First-principles data

r2SCAN gives rhombohedral Sr2GaAl (R3m) a bulk modulus of 26 GPa.
r2SCAN gives rhombohedral Ta22TlGa5SnC16 (R3m) an energy of formation of -0.61 eV/atom.
r2SCAN+rVV10 gives orthorhombic Th2TeSe3 (Pmn21) a computed band gap of 0.37 eV.
r2SCAN+U gives triclinic LuBi3O6 (P1) a shear modulus of 28 GPa and a Young's modulus of 73 GPa.
r2SCAN predicts that orthorhombic TiPt2(0 1 3) (Immm) has a surface energy of 1.98 J/m2.
r2SCAN predicts that triclinic Zn22Be3S24 (P1) has a density of 3.97 g/cm³.
r2SCAN predicts that Co3Al2Si (P-3m1) has a root-mean-square Fermi velocity of 6.29 10⁵ m/s, a plasma frequency along a of 5.48 eV, a plasma frequency along b of 5.48 eV and a plasma frequency along c of 5.36 eV.
HSE06 predicts that tetragonal SrZnAsF (P4/nmm) has a computed least direct gap of 1.49 eV and a computed band gap with spin-orbit coupling of 1.39 eV.